Relaxed structures from a DFT study of the aqueous equilibrium [Pd(H2O)4]²⁺ + Br⁻ ⇌ [PdBr(H2O)3]⁺ + H2O

They can include metastable forms and fragments. Learned potentials proposed many of the starting structures.

A dissolved species (1 Br, 6 H, 3 O and 1 Pd atoms, charge +1, singlet), relaxed in B3LYP-D4 in a continuum of water:
11
pbc="F F F"
Pd -0.264 -0.148 -0.191
Br -1.835 -1.329 -1.605
O -1.226 -0.788 1.5
O 1.05 0.927 1.075
O 0.801 0.528 -1.803
H -1.597 -0.044 2.011
H 0.268 0.634 -2.612
H 1.459 0.357 1.751
H 1.792 1.33 0.589
H -1.974 -1.389 1.328
H 1.527 -0.078 -2.043

A dissolved species (1 Br, 6 H, 3 O and 1 Pd atoms, charge +1, singlet), relaxed in B3LYP-D4 in a continuum of water:
11
pbc="F F F"
Pd -0.208 -0.373 0.16
Br -1.869 -1.761 1.252
O -0.581 -1.291 -1.632
O 1.231 0.815 -0.833
O 0.291 0.491 1.946
H 2.064 0.878 -0.331
H -0.334 -0.723 -2.386
H 0.332 1.463 1.878
H -1.515 -1.533 -1.775
H 0.927 1.734 -0.943
H -0.339 0.3 2.665

A dissolved species with 12 outer waters (1 Br, 30 H, 15 O and 1 Pd atoms, charge +1, singlet), relaxed in B3LYP-D4 in a continuum of water:
47
pbc="F F F"
Pd -0.131 -1.715 1.3
Br -0.974 -3.583 -0.041
O -2.037 -1.328 1.909
O 0.555 -0.065 2.408
O 1.808 -2.038 0.721
H -2.065 -0.473 2.439
H 2.042 -1.317 0.063
H 1.463 -0.281 2.756
H 0.678 0.658 1.724
H -2.606 -1.148 1.098
H 1.998 -2.895 0.222
O 2.484 -4.109 -0.739
H 1.891 -4.867 -0.62
H 2.283 -3.77 -1.648
O -0.124 -1.117 -2.332
H -0.676 -0.347 -2.057
H -0.427 -1.839 -1.748
O -3.43 -0.682 -0.241
H -2.784 -0.059 -0.652
H -3.503 -1.422 -0.863
O -1.976 0.975 3.223
H -2.158 1.624 2.503
H -1.003 0.925 3.271
O 2.97 -1.018 3.09
H 2.888 -1.543 2.268
H 3.736 -0.441 2.947
O 0.735 1.583 0.386
H 1.433 1.25 -0.215
H 0.664 2.559 0.306
O 2.172 -0.172 -1.136
H 2.957 -0.217 -1.702
H 1.413 -0.498 -1.684
O -1.273 3.458 -2.412
H -0.851 3.849 -1.613
H -0.598 3.507 -3.105
O -0.294 4.128 0.116
H -1.099 3.792 0.574
H -0.103 4.995 0.505
O -1.485 1.017 -1.151
H -1.474 1.822 -1.724
H -0.702 1.135 -0.559
O -2.462 2.664 1.065
H -3.357 3.035 1.028
H -2.396 2.065 0.293
O 1.886 -3.075 -3.216
H 2.66 -2.695 -3.659
H 1.273 -2.327 -3.098
